Simulation summary

formula	space group	functional	bulk modulus K [GPa]
ordered NiIn0.25Al0.75	P4/mmm	PBEsol	161